Pb3MnNb2O9 [Cm]; r2SCAN; magnetic moment 0.33 μ_B/atom
Mo3VS4Se4 [P3m1]; PBE (remark: doubtful: it includes the strain energy of another functional's geometry); heat of formation -0.75 eV per atom
Sc4InAlN6 [C2/m], -1% uniaxial strain along [001]; LDA; computed energy gap 0.82 eV
RbNiAlF6 [Imma]; PBE+U; heat of formation -3.24 eV per atom